Calculated properties

| crystal | symmetry | method | DOS within ~0.2 eV of E_F [states/eV per atom] |
|---|---|---|---|
| dititanium nitride | Cmcm, No. 63 | LDA (VWN) | 0.521 |